Simulation summary

| Formula | Space group | System | Theory | Remark | ¹⁷⁷Hf principal hyperfine coupling constant (smallest in magnitude) [MHz] | Principal component of A(¹⁷⁷Hf) with the second-largest magnitude [MHz] | Principal component of A(¹⁷⁷Hf) with the largest absolute value [MHz] |
|---|---|---|---|---|---|---|---|
| monoclinic hafnia | P21/c | Ti on the Hf site neighboring the H interstitial (Ti_Hf–H_i), charge 0, spin 1/2, about C1 symmetry, nucleus: Hf with 7 O at 2.06 to 2.25 Å, 3.32 Å from the atom with the most spin | DFT-HSE06 | hardly checked against measurements for such a metal; the isotropic part lacks core polarization | 8.85 | 9.43 | 9.63 |